DFT results

| formula | symmetry | case | functional | conduction band minimum below the vacuum level [eV] | expt. |
|---|---|---|---|---|---|
| Bi2Te3 | No. 166 | ultrathin sheet, 2 layers | PBE+D3(BJ) | 4.41 | Bi2Te3 (R-3m): electron affinity 5.2 eV |
| ordered ZnS0.5Se0.5(11-20) slab | No. 160 | 7.8 Å film | PBE+D3(BJ) | 3.62 | - |
| I-WCu2S4 | - | ultrathin sheet, 2 layers | PBE | 4.18 | - |
| LiNbO3-type TaLiO3(11-20) slab | - | 5.1 Å film | PBEsol | 2.45 | - |
| ordered Sr0.5Ca0.5TiO3(100) slab | No. 121 | 5.4 Å film | PBEsol | 2.39 | - |
| HfO2(100) slab | No. 137 | 5.3 Å film | r2SCAN | 1.84 | HfO2 (phase not stated): electron affinity 2.5 eV |
| ordered Hf0.5Ti0.5Se2(010) slab | No. 7 | 19.4 Å film | r2SCAN | 5.50 | - |
| SnCd2O4(010) slab | No. 55 | 14.9 Å film | PBEsol | 5.39 | - |